DFT results

Th2Rh6B (space group Fm-3m); r2SCAN; plasma frequency: 4.70 eV; rms Fermi velocity: 4.28 ×10⁵ m/s; resistivity times mean free path: 10.8 ×10⁻¹⁶ Ω m²; spin polarisation of current: -20 %
Mg2Ge (space group Pnma); r2SCAN; plasma frequency: 2.13 eV; rms Fermi velocity: 5.39 ×10⁵ m/s; resistivity times mean free path: 63.5 ×10⁻¹⁶ Ω m²; lowest plasma frequency: 1.78 eV; highest plasma frequency: 2.37 eV; resistivity times mean free path along best axis: 53.0 ×10⁻¹⁶ Ω m²
CeCo2GeN (space group No. 63); r2SCAN; plasma frequency: 2.01 eV; rms Fermi velocity: 1.89 ×10⁵ m/s; resistivity times mean free path: 24.6 ×10⁻¹⁶ Ω m²; lowest plasma frequency: 1.46 eV; highest plasma frequency: 2.76 eV; resistivity times mean free path along best axis: 14.7 ×10⁻¹⁶ Ω m²
Mg2IrPt (space group No. 123); r2SCAN; plasma frequency: 6.34 eV; rms Fermi velocity: 8.33 ×10⁵ m/s; resistivity times mean free path: 11.4 ×10⁻¹⁶ Ω m²; lowest plasma frequency: 5.90 eV; highest plasma frequency: 6.55 eV; resistivity times mean free path along best axis: 10.5 ×10⁻¹⁶ Ω m²
TiPt8Zn2 (space group C2/m); r2SCAN; plasma frequency: 3.02 eV; rms Fermi velocity: 2.35 ×10⁵ m/s; resistivity times mean free path: 14.8 ×10⁻¹⁶ Ω m²; lowest plasma frequency: 2.92 eV; highest plasma frequency: 3.14 eV; resistivity times mean free path along best axis: 13.8 ×10⁻¹⁶ Ω m²
CuMnCrSe4 (space group No. 74); r2SCAN; plasma frequency: 2.03 eV; rms Fermi velocity: 3.27 ×10⁵ m/s; resistivity times mean free path: 40.9 ×10⁻¹⁶ Ω m²; lowest plasma frequency: 1.75 eV; highest plasma frequency: 2.46 eV; resistivity times mean free path along best axis: 29.2 ×10⁻¹⁶ Ω m²
TiNbMo (space group No. 42); r2SCAN; plasma frequency: 5.57 eV; rms Fermi velocity: 4.04 ×10⁵ m/s; resistivity times mean free path: 7.23 ×10⁻¹⁶ Ω m²; lowest plasma frequency: 5.03 eV; highest plasma frequency: 5.91 eV; resistivity times mean free path along best axis: 6.57 ×10⁻¹⁶ Ω m²
Ni6In2C (space group No. 123); r2SCAN; plasma frequency: 3.32 eV; rms Fermi velocity: 2.70 ×10⁵ m/s; resistivity times mean free path: 14.2 ×10⁻¹⁶ Ω m²; lowest plasma frequency: 3.04 eV; highest plasma frequency: 3.46 eV; resistivity times mean free path along best axis: 13.2 ×10⁻¹⁶ Ω m²
hcp Mg (space group No. 194); r2SCAN; plasma frequency: 7.24 eV; rms Fermi velocity: 10.9 ×10⁵ m/s; resistivity times mean free path: 10.7 ×10⁻¹⁶ Ω m²; lowest plasma frequency: 6.93 eV; highest plasma frequency: 7.84 eV; resistivity times mean free path along best axis: 9.53 ×10⁻¹⁶ Ω m²
Y2Ni2Ir5 (space group R-3m); r2SCAN; plasma frequency: 2.95 eV; rms Fermi velocity: 2.41 ×10⁵ m/s; resistivity times mean free path: 15.2 ×10⁻¹⁶ Ω m²; lowest plasma frequency: 2.28 eV; highest plasma frequency: 3.23 eV; resistivity times mean free path along best axis: 13.1 ×10⁻¹⁶ Ω m²
Mg3Ga4Ge2 (space group No. 189); r2SCAN; plasma frequency: 5.70 eV; rms Fermi velocity: 8.37 ×10⁵ m/s; resistivity times mean free path: 13.6 ×10⁻¹⁶ Ω m²; lowest plasma frequency: 5.65 eV; highest plasma frequency: 5.73 eV; resistivity times mean free path along best axis: 13.1 ×10⁻¹⁶ Ω m²
LaNiGa (space group No. 62); r2SCAN; plasma frequency: 2.72 eV; rms Fermi velocity: 3.04 ×10⁵ m/s; resistivity times mean free path: 21.7 ×10⁻¹⁶ Ω m²; lowest plasma frequency: 2.39 eV; highest plasma frequency: 2.92 eV; resistivity times mean free path along best axis: 19.3 ×10⁻¹⁶ Ω m²
Fe2Pd4Pt3 (space group C2/m); r2SCAN; plasma frequency: 3.99 eV; rms Fermi velocity: 3.30 ×10⁵ m/s; resistivity times mean free path: 14.1 ×10⁻¹⁶ Ω m²; lowest plasma frequency: 3.67 eV; highest plasma frequency: 4.41 eV; resistivity times mean free path along best axis: 12.7 ×10⁻¹⁶ Ω m²
GdCoOsSi2 (space group No. 119); r2SCAN; plasma frequency: 4.03 eV; rms Fermi velocity: 5.19 ×10⁵ m/s; resistivity times mean free path: 16.4 ×10⁻¹⁶ Ω m²; lowest plasma frequency: 3.45 eV; highest plasma frequency: 5.00 eV; resistivity times mean free path along best axis: 11.0 ×10⁻¹⁶ Ω m²
Mg2VAu8 (space group No. 12); r2SCAN; plasma frequency: 3.72 eV; rms Fermi velocity: 5.05 ×10⁵ m/s; resistivity times mean free path: 19.4 ×10⁻¹⁶ Ω m²; lowest plasma frequency: 2.74 eV; highest plasma frequency: 4.54 eV; resistivity times mean free path along best axis: 13.5 ×10⁻¹⁶ Ω m²
CaCo3Rh3As4 (space group P-6m2); r2SCAN; plasma frequency: 1.52 eV; rms Fermi velocity: 1.75 ×10⁵ m/s; resistivity times mean free path: 40.5 ×10⁻¹⁶ Ω m²; lowest plasma frequency: 1.29 eV; highest plasma frequency: 1.63 eV; resistivity times mean free path along best axis: 36.5 ×10⁻¹⁶ Ω m²